Computed values

compound & symmetry & system & theory & remark & result \\
\hline
NaP15 & P-1 & P vacancy, site 2i at 0.11 0.91 0.35 & HSE06 & further charges may be stable & (0/+1) donor level above the valence band 1.46 eV; (0/+1) donor level below the conduction band 0.58 eV; (−1/0) acceptor level above the valence band 1.55 eV; (−1/0) acceptor level below the conduction band 0.49 eV \\
SrZnPF & P4/nmm, no. 129 & praseodymium incorporated on the strontium sublattice & HSE06 & further charges may be stable; 4f levels left out & (0/+1) donor level above the valence band 1.70 eV; (0/+1) donor level below the conduction band 0.02 eV \\
SbAsSe3 & Pnma, no. 62 & tin incorporated on the arsenic sublattice & HSE06 & further charges may be stable & (−1/+1) transition level above the valence band 0.77 eV; (−1/+1) transition level below the conduction band 0.16 eV \\
MgZnO2 & P3m1, no. 156 & thulium incorporated on the zinc sublattice & HSE06 & 4f levels left out & (0/+1) donor level above the valence band 3.46 eV; (0/+1) donor level below the conduction band 0.08 eV \\
4H-carborundum & P63mc, no. 186 & boron incorporated on the carbon sublattice paired with hydrogen at an interstitial site & HSE06 & at or just beyond a band edge in HSE06 & (0/+1) donor level above the valence band -0.06 eV; (0/+1) donor level below the conduction band 3.20 eV \\
Rb2Sb2Se3S & P1, no. 1 & tellurium incorporated on the antimony sublattice, on the 1a site, fractional coordinates 0.57, 0.44, 0.99 & r²SCAN+rVV10 with HSE06 band edges & - & (−1/+1) transition level above the valence band 0.96 eV; (−1/+1) transition level below the conduction band 1.19 eV \\
K5AgO2S & P4/mmm, no. 123 & silver-site vacancy & DD-RSH-CAM & - & (+1/+2) double donor level above the valence band 0.78 eV; (+1/+2) double donor level below the conduction band 3.91 eV; (0/+1) donor level above the valence band 2.48 eV; (0/+1) donor level below the conduction band 2.21 eV; (−1/0) acceptor level above the valence band 3.32 eV; (−1/0) acceptor level below the conduction band 1.38 eV \\
α-bismuth(III) telluride & - & bismuth antisite on the tellurium site, direct coordinates 0 0 0.21, Wyckoff symbol 6c & r²SCAN+rVV10 with HSE06 band edges & - & (−1/0) acceptor level above the valence band 0.00 eV; (−1/0) acceptor level below the conduction band 0.85 eV \\